With DFT-PBE, we obtain for SiNb2N3 (space group #164) (-1.2% (0001) biaxial strain) a perpendicular strain ε⊥ along the (0001) normal of 0.611 %.
Calculations on ScCu2 (space group #141) with DFT-PBE yield an average volume per atom of 15 A^3/atom.